Calculated properties

DFT-HSE06 gives a (100) slab of orthorhombic Ti3Ge (No. 63) (t_film = 9.0 Å) an average DOS within approximately ±0.2 eV of the Fermi level of 0.557 states/eV per atom.
DFT-r2SCAN predicts that rhombohedral Sc4Pd2Ag (No. 166) has an average DOS within approximately ±0.2 eV of the Fermi level of 0.757 states/eV per atom.
DFT-r2SCAN predicts that monoclinic W2Co3Pt4 (No. 12) has an average DOS within approximately ±0.2 eV of the Fermi level of 0.597 states/eV per atom, a spin polarization near the Fermi level of -56.16 % and a largest local magnetic moment (spin contribution) of 1.792 μ_B.
DFT-PBEsol predicts that a (11-20) slab of rhombohedral MgScS2 (No. 166) (t_film = 9.0 Å) has an average DOS within approximately ±0.2 eV of the Fermi level of 0.547 states/eV per atom.